Simulation summary

When cubic beryllium telluride (space group F-43m, cubic) ([111] tensile deformation with full transverse and shear relaxation) is calculated with r²SCAN, the lateral strain in the [1-10] direction at 15% elongation is -1.3 %. We ran RPBE ΔSCF on r²SCAN+rVV10 geometries on a Cl atom (bonded to W; one of 2 alike) of intact adsorbed WOCl4 on Ru(0001) slab with an ordered (2×2) overlayer of O adatoms in threefold hcp positions (¼ monolayer) (adsorbed at an areal density of 0.99/nm²) (remark: not checked against measurements; at best metastable, as a reacted form is lower) and found that its Cl 2p3/2 BE shift (after adding the work function of the surface without adsorbates, reference: Cl attached to W in WOCl4 vapor) is -2.83 eV.